Computed values

Q: What does HISS give for an ultrathin sheet of Sn2Se3 (R-3m) (1-layer)?
A: The theoretical VBM–CBM gap is 0.00 eV.